We ran r²SCAN on the (11-20) surface of CSn [R-3m] (3.5 Å thin film) and found that its nearest-neighbor distance averaged over all atoms is 1.779 Å, its film thickness t from the outermost nuclear positions is 2.332 Å and its shortest interatomic distance d_min is 1.278 Å.
We ran GGA-PBEsol on BaPtZn [P63/mmc] (remark: without LO-TO splitting) and found that its top zone-centre optical mode is 182 cm⁻¹.
When the (110) surface of AuBiSn [F-43m] (9.7 Å thin film) is calculated with r²SCAN+SOC, the E_surf is 0.35 J m⁻².
When BrCl₅Cs₂Os [I4mm] is calculated with GGA-PBEsol (remark: without LO-TO splitting), the top zone-centre optical mode is 336 cm⁻¹.
We ran EV93 on the (101) surface of Co₂Ni [I4₁/amd] (10.3 Å thin film) and found that its magnetic moment per atom is 1.40 μ_B/atom.
We ran r²SCAN on a Cu atom occupying a Ni lattice site (16-fold site) in Ni₅Ta [F-43m] (sublattice concentration 1/20) and found that its electronic DOS in a window of about ±0.4 eV centered on the Fermi energy is 0.744 states/eV per atom.
When Au substituting for Pd in MgSc4PdCu2 [R-3m] (1 in 4) is calculated with SevenNet-l3i5 (machine-learned potential), the substitution energy is 0.15 eV.
When BaGa₂In₂ [I4/mmm] is calculated with MACE-MPA-0 (machine-learned potential) (remark: without LO-TO splitting), the top zone-centre optical mode is 185 cm⁻¹.
When Ti substituting for Hf (site 2 of 2) in Hf3Ta2NbC6 [P-3m1] (1 in 9) is calculated with vdW-DF2, the substitution energy is 0.30 eV.
When a Na atom occupying a Zr lattice site (12-fold site) in Rh₄TiZr₃ [P4/mmm] (sublattice concentration 1/12) is calculated with HSE06, the electronic DOS in a window of about ±0.4 eV centered on the Fermi energy is 0.697 states/eV per atom.
We ran optB86b-vdW on Y3PdAg2 [P4/mmm] (remark: doubtful: it includes the strain energy of another functional's geometry) and found that its formation energy is -0.54 eV atom⁻¹.
When a neutral Ir-on-Mg antisite in MgYIr4 [F-43m] (24-atom cell) is calculated with OFR2, the electronic DOS in a window of about ±0.4 eV centered on the Fermi energy is 0.901 states/eV per atom.
We ran r²SCAN on As₃Ga₇N₂P₂ [P1] and found that its a-axis length is 3.746 Å, its b-axis lattice constant is 6.427 Å and its c is 11.13 Å.
We ran GGA-PBEsol on Ag₄Mg₅Zn [P4/mmm] and found that its formation energy is -0.21 eV atom⁻¹.
When AgSr₂Zn [P4/mmm] is calculated with GGA-PBEsol, the C13 is 21.06 GPa, the C33 is 50.05 GPa, the C44 is 20.30 GPa, the VRH Poisson's ratio is 0.252, the longitudinal wave velocity of the polycrystalline aggregate is 3.294 km s⁻¹ and the polycrystalline shear wave velocity is 1.897 km s⁻¹.
We ran vdW-DF2 on Pd₄Pt₄Zn [I4/mmm] (remark: doubtful: it includes the strain energy of another functional's geometry) and found that its formation energy is -0.01 eV atom⁻¹.
When the neutral K vacancy (site 2 of 2) in Cl₆K₂SbTl [R3] (vs. pure elements, 30 atoms/cell) is calculated with LDA (remark: doubtful: it includes the strain energy of another functional's geometry), the defect formation energy is 4.28 eV.
When a Cd atom occupying a Cu lattice site in Cu₂RuY₄Zn [R-3m] (sublattice concentration 1/8) is calculated with r²SCAN, the electronic DOS in a window of about ±0.4 eV centered on the Fermi energy is 0.624 states/eV per atom.
When Bi₅S₇SbTe₂ [Cm] is calculated with rev-vdW-DF2, the volume per atom is 27.8 Å³/atom.
We ran r²SCAN on a (101) slab of Ga₁₀La₂Pd (~13 Å thick, indexed on the ordered crystal's axes, outermost Ga replaced by Al) and found that its E_vac − E_F is 4.08 eV.
When a sheet of HfZr3Se8 [R-3m] (1 layer) is calculated with r²SCAN+D3(BJ), the conduction-band effective mass is 0.37 m_e.
When the (100) surface of MoPt₄ [I4/m] (12.4 Å thin film) is calculated with r²SCAN, the nearest-neighbor distance averaged over all atoms is 2.681 Å, the film thickness t from the outermost nuclear positions is 11.57 Å and the shortest interatomic distance d_min is 2.633 Å.
When FeCoNi3 [R3m] is calculated with r²SCAN (remark: without LO-TO splitting), the top zone-centre optical mode is 295 cm⁻¹.
We ran HSE12 on the (100) surface of Ga6PAs5 [C2] (17.9 Å film) and found that its theoretical minimum direct energy gap is 1.759 eV.
We ran WC on AgPS₄Zn [I-4] and found that its formation energy is -0.39 eV atom⁻¹.
When As2OS2 [C2/m] is calculated with rev-vdW-DF2, the conduction-band effective mass is 0.43 m_e.
We ran r²SCAN on MgSe₂Zn [Pm] and found that its theoretical band gap is 2.50 eV.
When the (001) surface of MgO₈Ti₄ [F-43m] (4.2 Å thin film) is calculated with r²SCAN, the E_surf is 0.78 J m⁻².
When a Bi atom occupying a Se lattice site (next to 1 Se) in LaSe₂ [P2₁/c] (sublattice concentration 1/16) is calculated with HSE06 (remark: doubtful), the total spin moment per cell is 0.500 Bohr magnetons and the largest on-site spin moment is 0.120 Bohr magnetons.
When AlN₂W [P3m1] is calculated with GGA-PBEsol, the C33 is 536.1 GPa, the C44 is 83.30 GPa, the VRH Poisson's ratio is 0.328, the longitudinal wave velocity of the polycrystalline aggregate is 6.543 km s⁻¹, the polycrystalline shear wave velocity is 3.311 km s⁻¹ and the Debye temperature derived from elastic moduli is 495.9 K.
We ran PET-MAD-S 1.6 (machine-learned potential) on BRu₆Ti₂ [Fm-3m] and found that its bulk modulus is 243 GPa.
We ran LDA on the (001) surface of K2NiF4-type K2CoF4 [I4/mmm] (19.6 Å film) and found that its E_surf is 0.34 J m⁻².